α-Al2O3, Mg hopping between interstitial positions, path: the lowest for long-range travel, charge +2; PBEsol (remark: not checked against measurements); migration energy 2.68 eV; volume of migration, defined as +∂Em/∂p 10.1 Å³; strain derivative of the migration barrier for biaxial strain in the (001) plane (tensile positive) -23 meV/%; (∂Em/∂ε)_min over orientations, uniaxial stress along [100], tension positive -31 meV/%; maximum strain derivative of the migration barrier over orientations, uniaxial stress along [100] (tensile strain positive) 11 meV/%
the aqueous oxidation of the Si-Si bond of Si(OH)-Si at a corner of a ten-atom cage cut from silicon and capped with H, as on a (111) face (a cluster model of silicon) by HO2⁻, 3 further explicit waters, etchant at 1 mol/L, multistep oxidation; PBE0-D3(BJ)/SMD//B3LYP-D4 (remark: this method missed its lab check); Gibbs energy of activation at 25 °C taken as the largest increase from the reactants or any preceding minimum 44.3 kJ/mol; log10(k_Eyring/s⁻¹) per bond at 25 °C with 1 mol/L etchant 5.0
isolated slab with 8 metal-atom layers built from bulk ferroelectric Pca21 Hf0.5Zr0.5O2 in the (101) orientation, spontaneous polarization along c, Hf/Zr/Hf/Zr plane sequence, top and bottom surfaces each with 5 H2O added per 37 Å²; r2SCAN+rVV10 (remark: not checked against measurements); mean Bader charge of the cations in cation layer 7 from the face the polarization points toward 2.68 e; mean Bader charge of the cations in cation layer 8 from the face the polarization points toward 2.70 e
gaseous SiCl4(NHMe2), name: tetrachloro(dimethylamine)silicon; ωB97X-D3(BJ); Hirshfeld charge q(Si) 0.32 e; lowest net atomic charge on Cl from Hirshfeld population analysis -0.20 e; maximum Hirshfeld atomic charge q_max(Cl) -0.12 e; Hirshfeld charge on the dimethylamine ligand 0.25 e
SiO2/GaN stack with interfaces on the polar GaN faces, O vacancy (charge +2; 3.6 Å into the amorphous SiO2 from the interface at the Ga face (0001) of GaN; nearest its centre are O at 2.3 Å, O at 2.5 Å and Si at 2.5 Å) in a stack; PBEsol on HSE06 geometries (remark: atoms' shifts narrowly missed their lab check; one small model of the interface; atoms move off their sites); initial-state contribution to the defect-induced O 1s binding-energy shift of an atom 2.3 Å from the defect's center 1.06 eV; initial-state contribution to the defect-induced O 1s binding-energy shift of an atom 2.5 Å from the defect's center 0.88 eV; initial-state contribution to the defect-induced Si 2p binding-energy shift of an atom 2.5 Å from the defect's center 1.15 eV; initial-state contribution to the defect-induced O 1s binding-energy shift of an atom 2.6 Å from the defect's center 0.81 eV; defect-induced O 1s XPS binding energy shift in the initial-state approximation for the one atom of the lower-valued of 2 types located 2.7 Å from the center of the defect 0.73 eV; initial-state O 1s core-level shift (CLS) in binding energy due to the defect for a single atom at 2.7 Å from its centre (higher in value of 2 inequivalent sites there) 1.69 eV
hydroxylated m-HfO2(-111) with 2.3 terminal and 2.3 bridging OH groups per nm², reaction O-H* + Hf(NEt2)4 → O-Hf(NEt2)3* + HNEt2 (first ligand exchange), 1.31 nm² surface cell; HSE06-D3(BJ)//r2SCAN+rVV10 (remark: not checked against measurements; includes a rearrangement after desorption); desorption energy E_des (gaseous product) -0.34 eV
initially bare anatase TiO2(101), after adsorbing 5.2 HBr per nm², reaction HBr(g) → HBr(surface, split or whole), 1.16 nm² cell; RPBE//r2SCAN+rVV10 (remark: not checked against measurements); average ΔE of reaction over the coverage range from zero to the present coverage -0.49 eV; avg. reaction energy, initial coverage 3.4 nm⁻², final coverage as stated -0.51 eV
the reaction MoF2* + H* → MoF* + HF* on Si-terminated tetragonal MoSi2(112); RPBE//rev-vdW-DF2 (remark: the surface itself rearranges); transition-state energy relative to the separately adsorbed reactants 0.37 eV
a-InGaZnO (In:Ga:Zn = 2:1:2), hydroxyl's O at interstitial H (charge -1; with two electrons trapped on metals); LAK ΔSCF on r2SCAN geometries (remark: a learned potential made the glass; most sites may ionize in a larger cell; some sites aren't minima in HSE06; most sites include a lasting rearrangement of the glass; most sites are probably less stable than at charge +1); 1σ scatter in ΔEB(O 1s) over 16 sites 0.48 eV
V_O with 2 added H near the a-HfO2/a-In2O3 interface, in the amorphous In2O3, 1.3 Å away from interface 1; HISS (remark: one site in one model; shallow levels aren't counted; the passivant doesn't stay bonded at the defect; a nearby site is lower; a lower state of another sort isn't counted); equilibrium charge state over the entire bandgap of amorphous In2O3 4 e
an isolated pair of neutral Na and As atoms, lowest electronic state found, head-on collision, by centre-of-mass energy; scalar-relativistic LDA (remark: not checked against measurements); r_min(E = 1 eV) 1.920 Å; r_min(E = 3 eV) 1.751 Å; r_min(E = 10 eV) 1.440 Å; r_min(E = 30 eV) 1.147 Å; r_min(E = 100 eV) 0.881 Å; r_min(E = 300 eV) 0.668 Å
O2* → 2 O* step over Rh(111) with ethylcyclopentadienyl (EtCp) preadsorbed at 1.9 ligands/nm², surface cell area 1.57 nm²; harmonic transition-state theory on optB88-vdW//rev-vdW-DF2 (remark: the same calculation in rev-vdW-DF2 missed its lab check on clean surfaces' barriers); decadic logarithm of the forward rate coefficient in s⁻¹ at 200 °C 12.6; decadic logarithm of the forward rate coefficient in s⁻¹ at 300 °C 12.6; decadic logarithm of the forward rate coefficient in s⁻¹ at 400 °C 12.7; log10 of the reverse rate constant in s⁻¹ at 300 °C, per site at unit coverages -7.5
one Ir atom adsorbed on the Cu(100) slab with an applied equibiaxial tensile strain of 3%; transition-state theory on RPBE with r2SCAN+rVV10's prefactor (remark: not checked against measurements); single-path hopping rate in the most favourable direction at 25 °C 1e-07 s⁻¹; single-path hopping rate in the most favourable direction at 100 °C 0.00083 s⁻¹; single-path hopping rate in the most favourable direction at 250 °C 24 s⁻¹; single-path hopping rate in the most favourable direction at 400 °C 7100 s⁻¹
Bi interstitial in a-Ti42C17N41, initially placed in the largest voids and relaxed, averaged over sites; RPBE on r2SCAN geometries (remark: not checked against measurements; a learned potential made the glass; the glass settled further at some sites); formation energy with μ_Bi = E(bulk Bi) 1.93 eV
gas-phase reaction BMe2(dmp) → BMe2 + dmp, dmp: 3-dimethylaminopropyl; PBE0-D3(BJ); reactant B-C distance to the leaving group 1.636 Å; reactant B-N distance to the leaving group 1.704 Å; total Mayer-Wiberg bond order to the leaving ligand 1.56; QTAIM charge of the leaving ligand in the reactant -0.58 e; electronic dissociation energy to unrelaxed fragments 594 kJ/mol
InP (F-43m) at a substitutional Si doping level of 3.1×10²⁰ cm⁻³ (In-site dopant fraction x = 1.56%), periodically arranged neutral impurities, cell dimensions from r2SCAN+rVV10 for the undoped crystal, no spin-orbit interaction; LAK on r2SCAN geometries (remark: the same calculation in HSE06 missed its lab check); BM shift (undoped host, RBA, same electron density n) 0.810 eV; electron effective mass from the plasma frequency (undoped host, rigid bands, same n) 0.280 m₀; bare plasma frequency ωp of the pristine host under rigid-band n-type doping to the same carrier density 1.23 eV